DFT results

According to HSE06-D3(BJ)//r2SCAN+rVV10, the reaction Zr* + F* + Zn(C2H5)2(g) → Zr(C2H5)* + ZnF(C2H5)(g) at a top Zr atom (originally bonded to 6 F) on amorphous ZrF4 (1.39 nm² cell) (remark: not checked against measurements; one site of one small amorphous model) has a ΔE of ligand uptake of 0.89 eV.

At the r2SCAN ΔSCF on r2SCAN+rVV10 geometries level, an O atom (bonded to C, and to Si of the surface; O-C 1.33 Å, O-surface Si 1.71 Å; one of 2 alike) of intact adsorbed dicobalt hexacarbonyl tert-butylacetylene on bare β-Si3N4(0001) (coverage 0.67 per nm²) (remark: not checked against measurements; the surface is metastable, as it has a lower form; partly dissociated, with a bond stretched by over 18%; at best metastable, as a reacted form is lower; a bond of the surface opens; less sure, as electrons probably drifted into a level that the hole pulls down) shows a core-level O 1s binding-energy shift (relative to O bonded to C in gaseous CCTBA) of -1.93 eV and a final-state (screening) part of the O 1s shift (relative to O bonded to C in gaseous CCTBA) of -1.16 eV.